Simulation summary

crystal, space group, case, method, remark, result
tetragonal CsIF, No. 139, -, PET-MAD-S 1.6 (machine-learned potential), without LO-TO splitting, highest Γ-point phonon frequency 258 cm^-1
tetragonal Pd2Au2Sn intermetallic, No. 139, -, BEEF-vdW, -, formation energy from the elements -0.26 eV atom⁻¹
hexagonal MnAu5 intermetallic, No. 189, shear strain of +6.75% between the [0001] and [1-100] directions, r2SCAN meta-GGA, -, net spin moment 0.76 μ_B/atom
monoclinic ordered Sn0.875Ge0.125, No. 8, at 4 GPa, r2SCAN meta-GGA, -, maximum first-shell bond length around germanium 2.655 Å; relative change in volume ΔV/V0 -7.191 %
cubic Sr2ScNbO6 (strontium scandium niobium oxide), No. 225, -, HSE06 hybrid DFT, -, volume 13.2 Å³/atom
tetragonal CaMg2Cu2 intermetallic, No. 139, -, DFT (PBEsol), -, bulk modulus 52 GPa
hexagonal ZnZr3 intermetallic, No. 194, -, PET-OMAD-S (machine-learned potential), -, formation energy from the elements -0.12 eV atom⁻¹
tetragonal Zr4AlSn intermetallic, No. 97, -, DFT (PBEsol), -, formation energy from the elements -0.43 eV atom⁻¹
NiAs-type magnesium telluride, -, +1.5% biaxial strain parallel to (11-20), DFT-LDA, -, strain energy 3.282 meV atom⁻¹; mean in-plane stress (negative in compression) 1.368 GPa
orthorhombic In2Ga3P3Te3, No. 25, -, MACE-MPA-0 (machine-learned potential), -, softest optical mode frequency at q = 0 (negative if unstable) 32.62 cm^-1
tetragonal Cs2KOI, No. 123, -, HSE06 hybrid DFT, -, average electron effective mass 0.38 m₀
trigonal ZrNb2ReS8 (zirconium niobium rhenium sulfide), No. 156, +0.8% biaxial strain parallel to (0001), rVV10, -, lattice parameter a 3.438 Å; cell length c 24.18 Å; density 4.827 g cm⁻³; average nearest-neighbor distance 2.514 Å; shortest Re nearest-neighbour distance 2.453 Å; maximum first-shell bond length around rhenium 2.455 Å